amorphous oxide with a metal composition of In:Ga:Zn = 1:1:2, O atom (bonded to 1 Ga and 2 Zn; 3.11 Å from the defect) at an O vacancy (charge 0; the missing O was bonded to 1 In, 1 Ga and 2 Zn; nearest metals Zn at 1.8 Å, Ga at 2.1 Å, In at 2.5 Å, Zn at 2.6 Å and Zn at 2.9 Å) / r²SCAN (remark: such values missed their lab check; a learned potential made the glass) / quadrupole coupling C_Q of ¹⁷O: 4.38 MHz / field-gradient asymmetry η: 0.80
a-Ga2O3, O atom (bonded to 3 Ga; 3.94 Å from the defect) at an O vacancy (charge +2; the missing O was bonded to 3 Ga; nearest metals Ga at 1.8 Å, Ga at 2.2 Å, Ga at 2.4 Å, Ga at 2.4 Å and Ga at 3.2 Å) / r²SCAN (remark: such values missed their lab check; a learned potential made the glass; includes a lasting rearrangement of the glass; the sign means little, as η is near 1) / quadrupole coupling C_Q of ¹⁷O: -4.91 MHz / field-gradient asymmetry η: 0.93
amorphous oxide with a metal composition of In:Ga:Zn = 3:1:2, O atom (bonded to 1 In, 1 Ga and 2 Zn; 3.10 Å from the defect) at interstitial H (charge -1; as H on metal; nearest metals Zn at 1.7 Å, In at 2.0 Å, Ga at 2.9 Å, Zn at 2.9 Å and Zn at 3.2 Å) / HSE06 on r2SCAN geometries (remark: such values missed their lab check; a learned potential made the glass; usually not the lowest form at this charge) / quadrupole coupling C_Q of ¹⁷O: 3.53 MHz
amorphous InGaZnO4 (cooled at 3 K/ps), O atom (bonded to 3 Ga; 2.97 Å from the defect) at an O vacancy holding one H (charge +1; as H on metal; the missing O was bonded to 1 In and 2 Ga; nearest metals Ga at 1.5 Å, Ga at 2.0 Å, In at 2.5 Å, In at 3.2 Å and Ga at 3.6 Å) / LAK on r2SCAN geometries (remark: such values missed their lab check; a learned potential made the glass; includes a lasting rearrangement of the glass) / quadrupole coupling C_Q of ¹⁷O: 5.77 MHz
amorphous oxide of In and Ga in the atomic ratio 2:1, O atom (bonded to 3 In and 1 Ga; to 4 In without the defect; 2.70 Å from the defect) at interstitial H (charge -1; as H on metal; nearest metals In at 1.9 Å, In at 1.9 Å, In at 2.8 Å, In at 3.0 Å and In at 3.3 Å) / LAK on r2SCAN geometries (remark: such values missed their lab check; a learned potential made the glass; usually not the lowest form at this charge; includes a lasting rearrangement of the glass) / quadrupole coupling C_Q of ¹⁷O: -1.68 MHz
amorphous In-Ga-Zn oxide (In:Ga:Zn = 2:1:1), O atom (neighbours Ga at 1.87 Å (which has 5 O), In at 2.09 Å (4 O), In at 2.19 Å (5 O); 1.52 Å from the defect) at an O vacancy (charge +2; the missing O was bonded to 2 In, 1 Ga and 1 Zn; nearest metals In at 2.1 Å, Zn at 2.4 Å, Ga at 2.4 Å, In at 2.7 Å and In at 3.5 Å) / HSE06 on r2SCAN geometries (remark: such values missed their lab check; a learned potential made the glass; the structure isn't a minimum in HSE06) / quadrupole coupling C_Q of ¹⁷O: 5.16 MHz / field-gradient asymmetry η: 0.57
amorphous Ga-Zn oxide (Ga:Zn = 1:1), O atom (bonded to 1 Ga and 2 Zn; 1.52 Å from the defect) at interstitial H (charge +1; as a hydroxyl; nearest metals Ga at 2.4 Å, Ga at 2.5 Å, Ga at 2.5 Å, Zn at 2.6 Å and Zn at 2.7 Å) / HSE06 on r2SCAN geometries (remark: such values missed their lab check; a learned potential made the glass) / quadrupole coupling C_Q of ¹⁷O: 3.69 MHz
amorphous oxide with a metal composition of In:Ga:Zn = 4:1:1, O atom (bonded to 3 In; to 3 In and 1 Zn without the defect; 3.50 Å from the defect) at interstitial H (charge -1; as a hydroxyl; nearest metals In at 2.3 Å, Zn at 2.4 Å, In at 2.6 Å, In at 2.7 Å and In at 3.4 Å) / HSE06 on r2SCAN geometries (remark: such values missed their lab check; a learned potential made the glass; it may ionize in a larger cell; metals trap two of the electrons, and in HSE06 such forms are almost never as stable as charge +1; includes a lasting rearrangement of the glass) / quadrupole coupling C_Q of ¹⁷O: 4.83 MHz
amorphous oxide with a metal composition of In:Ga:Zn = 1:2:1, O atom (bonded to 1 In and 2 Ga; 2.78 Å from the defect) at interstitial H (charge +1; as a hydroxyl; nearest metals Zn at 2.3 Å, Ga at 2.5 Å, In at 2.7 Å, Zn at 2.8 Å and Ga at 3.0 Å) / HSE06 on r2SCAN geometries (remark: such values missed their lab check; a learned potential made the glass; includes a lasting rearrangement of the glass) / quadrupole coupling C_Q of ¹⁷O: 4.95 MHz
amorphous oxide with a metal composition of In:Ga:Zn = 10:1:1, O atom (bonded to 3 In; 2.77 Å from the defect) at interstitial H (charge -1; as H on metal; nearest metals In at 1.8 Å, In at 2.7 Å, In at 2.7 Å, In at 3.1 Å and In at 3.1 Å) / HSE06 on r2SCAN geometries (remark: such values missed their lab check; a learned potential made the glass; usually not the lowest form at this charge) / quadrupole coupling C_Q of ¹⁷O: 5.12 MHz
amorphous oxide with a metal composition of In:Ga:Zn = 1:1:4, O atom (bonded to 2 Ga and 2 Zn; to 2 Ga and 1 Zn without the defect; 2.93 Å from the defect) at an O vacancy (charge 0; the missing O was bonded to 1 In, 1 Ga and 1 Zn; nearest metals Ga at 1.4 Å, Zn at 1.5 Å, In at 2.8 Å, Ga at 3.3 Å and Zn at 3.5 Å) / LAK on r2SCAN geometries (remark: such values missed their lab check; a learned potential made the glass) / quadrupole coupling C_Q of ¹⁷O: 3.07 MHz
amorphous oxide with a metal composition of In:Ga:Zn = 4:2:3, O atom (bonded to 3 In and 1 Zn at 2.01 to 2.24 Å), quenched sample no. 5, free of defects / LAK on r2SCAN geometries (remark: such values missed their lab check; a learned potential made the glass) / quadrupole coupling C_Q of ¹⁷O: 1.81 MHz
amorphous oxide of In and Ga in the atomic ratio 1:1, O atom (bonded to 1 In and 2 Ga at 1.81 to 2.15 Å), quenched sample no. 4, free of defects / LAK on r2SCAN geometries (remark: such values missed their lab check; a learned potential made the glass) / quadrupole coupling C_Q of ¹⁷O: 3.61 MHz
amorphous oxide of In and Zn in the atomic ratio 5:1, O atom (bonded to 3 In and 1 Zn; 2.93 Å from the defect) at an O vacancy holding one H (charge +1; as H on metal; the missing O was bonded to 3 In; nearest metals In at 2.1 Å, In at 2.3 Å, In at 2.5 Å, In at 3.1 Å and In at 3.2 Å) / LAK on r2SCAN geometries (remark: such values missed their lab check; a learned potential made the glass) / quadrupole coupling C_Q of ¹⁷O: 3.73 MHz
amorphous In-Ga-Zn oxide (In:Ga:Zn = 1:3:6), O atom (bonded to 4 Zn at 1.94 to 1.99 Å), defect-free, quenched sample 2 / r2SCAN with semicore states (remark: such values missed their lab check; a learned potential made the glass) / quadrupole coupling C_Q of ¹⁷O: 1.36 MHz
amorphous oxide of Ga and Zn in the atomic ratio 1:2, O atom (bonded to 2 Ga and 1 Zn; to 1 Ga and 2 Zn without the defect; 2.28 Å from the defect) at an O vacancy (charge +2; the missing O was bonded to 2 Ga and 2 Zn; nearest metals Ga at 2.1 Å, Zn at 2.4 Å, Zn at 2.8 Å, Ga at 3.0 Å and Zn at 3.4 Å) / HSE06 on r2SCAN geometries (remark: such values missed their lab check; a learned potential made the glass; includes a lasting rearrangement of the glass; the sign means little, as η is near 1) / quadrupole coupling C_Q of ¹⁷O: -5.20 MHz
amorphous oxide with a metal composition of In:Ga:Zn = 3:1:1, O atom (of a hydroxyl; neighbours Ga at 2.03 Å (which has 6 O), In at 2.18 Å (4 O), In at 2.22 Å (6 O); H at 0.971 Å; 0.97 Å from the defect) at interstitial H (charge -1; as a hydroxyl; nearest metals Ga at 2.3 Å, In at 2.5 Å, In at 2.5 Å, In at 2.8 Å and Ga at 2.9 Å) / r²SCAN (remark: such values missed their lab check; a learned potential made the glass; it may ionize in a larger cell; metals trap two of the electrons, and in HSE06 such forms are almost never as stable as charge +1; includes a lasting rearrangement of the glass) / quadrupole coupling C_Q of ¹⁷O: -5.75 MHz / field-gradient asymmetry η: 0.33
amorphous oxide with a metal composition of In:Ga:Zn = 1:3:2, O atom (bonded to 1 In, 1 Ga and 2 Zn; 3.05 Å from the defect) at an O vacancy (charge +2; the missing O was bonded to 1 In, 1 Ga and 1 Zn; nearest metals Zn at 2.4 Å, In at 2.5 Å, Ga at 2.8 Å, Zn at 3.1 Å and Zn at 3.3 Å) / r²SCAN (remark: such values missed their lab check; a learned potential made the glass) / quadrupole coupling C_Q of ¹⁷O: -1.99 MHz / field-gradient asymmetry η: 0.81
amorphous In-Ga oxide (In:Ga = 1:2), O atom (bonded to 4 Ga; 3.54 Å from the defect) at interstitial H (charge -1; as a hydroxyl; nearest metals Ga at 2.4 Å, In at 2.5 Å, In at 2.8 Å, Ga at 2.9 Å and Ga at 3.0 Å) / HSE06 on r2SCAN geometries (remark: such values missed their lab check; a learned potential made the glass; it may ionize in a larger cell; metals trap two of the electrons, and in HSE06 such forms are almost never as stable as charge +1) / quadrupole coupling C_Q of ¹⁷O: 2.02 MHz
amorphous oxide of In and Zn in the atomic ratio 1:1, O atom (bonded to 1 In and 3 Zn; 2.90 Å from the defect) at an O vacancy holding one H (charge +1; as H on metal; the missing O was bonded to 1 In and 3 Zn; nearest metals Zn at 1.9 Å, In at 1.9 Å, Zn at 2.1 Å, Zn at 2.6 Å and Zn at 3.3 Å) / HSE06 on r2SCAN geometries (remark: such values missed their lab check; a learned potential made the glass; the sign means little, as η is near 1) / quadrupole coupling C_Q of ¹⁷O: 2.13 MHz
amorphous oxide of Ga and Zn in the atomic ratio 1:5, O atom (bonded to 4 Zn; 3.30 Å from the defect) at an O vacancy (charge 0; the missing O was bonded to 4 Zn; nearest metals Zn at 1.5 Å, Zn at 1.6 Å, Zn at 2.3 Å, Zn at 2.4 Å and Zn at 3.6 Å) / LAK on r2SCAN geometries (remark: such values missed their lab check; a learned potential made the glass) / quadrupole coupling C_Q of ¹⁷O: -2.27 MHz